{"formula": "(101) surface of α-cristobalite SiO2 with a single-silanol density of 4.9 nm⁻²", "case": "B atom (in B2H5; bonded to 4 H and B) of the adsorbed product of the step O-H* + B2H6 → O-B2H5* + H2, coverage = 0.61/nm2", "xc": "HSE06 ΔSCF on r2SCAN+rVV10 geometries", "remark": "not checked against measurements; the product may have lower forms", "B 1s binding energy shift relative to B bonded to 4 H and B in gas-phase B2H6 [eV]": -1.20}
{"formula": "bare Ge(100), with buckled dimers (p(2×2))", "case": "B atom (in BCl2; bonded to 2 Cl, and to Ge of the surface) of reacted BCl3 (split into BCl2 (on Ge) and Cl (on Ge)), coverage 0.78 per nm²", "xc": "PBEsol ΔSCF on r2SCAN+rVV10 geometries", "remark": "not checked against measurements; other products may be lower; less sure, as electrons probably drifted into a level that the hole pulls down", "B 1s core-level shift with respect to B bound to 3 Cl atoms in gaseous BCl3 [eV]": -3.94}
{"formula": "amorphous InGaZnO4 with 6.9 OH per nm²", "case": "B atom (bonded to 3 F, and to O of the surface) of intact adsorbed BF3, coverage 0.86 per nm²", "xc": "HSE06 ΔSCF on r2SCAN+rVV10 geometries", "remark": "not checked against measurements; one small patch, and a learned potential made the glass; the surface is metastable, as it has a lower form; partly dissociated, with a bond stretched by over 18%; a bond of the surface opens", "B 1s core-level shift with respect to B bound to 3 F atoms in gaseous BF3 [eV]": -4.11}
{"formula": "4H-carborundum", "case": "interstitial oxygen paired with a boron dopant on a silicon site (O_i–B_Si), 4H polytype, charge -1, on the Si site with 4 C at 1.89 to 1.90 Å, atom: B with 1 O at 1.43 Å and 3 C at 1.73 to 1.75 Å, part of the defect", "xc": "r2SCAN ΔSCF", "remark": "such values missed their lab check, which had only other elements", "B 1s BE shift referenced to the boron-on-silicon defect with charge -1 [eV]": 0.28, "initial-state B 1s binding-energy shift with respect to the B_Si defect with charge -1 [eV]": -0.05, "core-hole screening contribution to the B 1s binding-energy shift with respect to substitutional B_Si with charge -1 [eV]": 0.33}
{"formula": "β-trisilicon tetranitride", "case": "interstitial hydrogen paired with a boron dopant on a silicon site (H_i–B_Si), charge 0, atom: B with 3 N at 1.47 to 1.52 Å, part of the defect", "xc": "HSE06 ΔSCF on r2SCAN geometries", "remark": "such values missed their lab check, which had only other elements", "B 1s BE shift referenced to the boron-on-silicon defect with charge -1 [eV]": 0.71}
{"formula": "bare TiN(100)", "case": "B atom (bonded to 3 F, and to N of the surface) of intact adsorbed BF3, coverage 0.86 per nm²", "xc": "RPBE ΔSCF on r2SCAN+rVV10 geometries", "remark": "not checked against measurements", "B 1s chemical shift from boron bonded to 3 F in the free BF3 molecule, vacuum-referenced by adding the adsorbate-free surface's work function [eV]": -5.77}
{"formula": "hydroxylated (-111) surface of monoclinic ZrO2 with 4.5 bridging OH groups per nm²", "case": "B atom (in B2H6; bonded to 3 H, and to O of the surface) of reacted B2H6 (rearranged), coverage = 0.75/nm2", "xc": "PBEsol ΔSCF on r2SCAN+rVV10 geometries", "remark": "not checked against measurements; other products may be lower", "B 1s binding energy shift relative to B bonded to 4 H and B in gas-phase B2H6 [eV]": -1.70}
{"formula": "aluminium nitride", "case": "vacancy on the nitrogen sublattice paired with a boron dopant on an aluminum site (V_N–B_Al), charge -1, atom: B with 2 N at 1.54 to 1.55 Å and 2 Al at 2.30 to 2.38 Å, part of the defect", "xc": "r2SCAN ΔSCF", "remark": "such values missed their lab check, which had only other elements", "B 1s BE shift referenced to the boron-on-aluminum defect with charge 0 [eV]": -2.42, "initial-state B 1s binding-energy shift with respect to the B_Al defect with charge 0 [eV]": -1.92, "core-hole screening contribution to the B 1s binding-energy shift with respect to substitutional B_Al with charge 0 [eV]": -0.50}
{"formula": "c-boron nitride", "case": "copper substitutional on boron, charge -2, atom: B with 4 N at 1.48 to 1.59 Å, 2.6 Å from the defect", "xc": "PBEsol ΔSCF on r2SCAN geometries", "remark": "such values missed their lab check, which had only other elements", "B 1s core-level shift relative to the perfect crystal [eV]": -1.50}
{"formula": "clean NiSi(010) (Pnma setting, b the shortest axis)", "case": "B atom (in BCl2; bonded to 2 Cl, and to 2 Si of the surface) of reacted BCl3 (split into BCl2 (on Ni and Si) and Cl (on Si)), coverage = 0.89/nm2", "xc": "RPBE ΔSCF on r2SCAN+rVV10 geometries", "remark": "not checked against measurements; the thin slab distorts; the surface is metastable, as it has a lower form; other products may be lower", "B 1s chemical shift from boron bonded to 3 Cl in the free BCl3 molecule, vacuum-referenced by adding the adsorbate-free surface's work function [eV]": -5.62}
{"formula": "dimerized Si(100) (2×1) with a monolayer of H, one on each dimer atom", "case": "B atom (in BCl2; bonded to 2 Cl, and to Si of the surface) of the adsorbed product of the step Si-H* + BCl3 → Si-BCl2* + HCl, coverage = 0.85/nm2", "xc": "PBEsol ΔSCF on r2SCAN+rVV10 geometries", "remark": "not checked against measurements; the product may have lower forms; less sure, as electrons probably drifted into a level that the hole pulls down", "B 1s core-level shift with respect to B bound to 3 Cl atoms in gaseous BCl3 [eV]": -4.02}
{"formula": "adsorbate-free Ir (111) facet", "case": "B atom (in BCl2; bonded to 2 Cl, and to Ir of the surface) of reacted BCl3 (split into BCl2 (on Ir) and Cl (on Ir)), coverage = 0.98/nm2", "xc": "PBEsol ΔSCF on r2SCAN+rVV10 geometries", "remark": "not checked against measurements; other products may be lower", "B 1s chemical shift from boron bonded to 3 Cl in the free BCl3 molecule, vacuum-referenced by adding the adsorbate-free surface's work function [eV]": -3.61}
{"formula": "Si2N2O", "sg": "Cmc21", "case": "B on Si's site next to a vacancy of O, charge -1, atom: B with 3 N at 1.49 to 1.50 Å, part of the defect", "xc": "HSE06 ΔSCF on r2SCAN geometries", "remark": "such values missed their lab check, which had only other elements", "B 1s BE shift referenced to the boron-on-silicon defect with charge -1 [eV]": -0.32}
{"formula": "adsorbate-free Ru (0001) facet", "case": "B atom (in BH2; bonded to 2 H, and to 3 Ru of the surface) of the adsorbed product of the step BH3 → BH2* + H*, coverage = 0.99/nm2", "xc": "r2SCAN ΔSCF on r2SCAN+rVV10 geometries", "remark": "not checked against measurements; the product may have lower forms", "B 1s chemical shift from boron bonded to 3 H in the free BH3 molecule, vacuum-referenced by adding the adsorbate-free surface's work function [eV]": -4.37, "initial-state B 1s binding energy shift (vs. B bound to 3 H in gaseous BH3, work function of the adsorbate-free surface added) [eV]": 1.07, "screening contribution to the B 1s binding energy shift with respect to B bound to 3 H in gaseous BH3, with the work function of the adsorbate-free surface added [eV]": -5.44}
{"formula": "cubic boron monoarsenide", "case": "titanium dopant on a boron site (Ti_B), charge +1, atom: B with 4 As at 2.07 to 2.11 Å and 1 Ti at 2.70 Å, 2.7 Å from the defect", "xc": "PBEsol ΔSCF on r2SCAN geometries", "remark": "such values missed their lab check, which had only other elements", "B 1s core-level shift relative to the perfect crystal [eV]": 0.57}
{"formula": "clean RuAl(110) surface", "case": "B atom (bonded to 3 H, and to 2 Ru and Al of the surface) of intact adsorbed BH3, coverage = 1.00/nm2", "xc": "PBEsol ΔSCF on r2SCAN+rVV10 geometries", "remark": "not checked against measurements; partly dissociated, with a bond stretched by over 18%", "B 1s chemical shift from boron bonded to 3 H in the free BH3 molecule, vacuum-referenced by adding the adsorbate-free surface's work function [eV]": -4.28}